Calculated properties

* CaLa₂Te₃ in P3̄m1: r2SCAN density of states within about 0.2 eV of the Fermi level 0.453 states/eV per atom